According to r2SCAN meta-GGA, Ga1 Ni2 Zr2 in No. 71 has an average volume of zirconium atoms by Bader partitioning of 15.0 Å^3, an average volume of nickel atoms by Bader partitioning of 16.4 Å^3 and an average volume of gallium atoms by Bader partitioning of 17.0 Å^3. According to r2SCAN+rVV10, K3BiPu3S8 in R-3m has a nearest-neighbour bond length d(Pu–S) of 2.76 Å, a nearest-neighbour bond length d(Bi–S) of 2.81 Å and a nearest-neighbour bond length d(K–S) of 3.18 Å.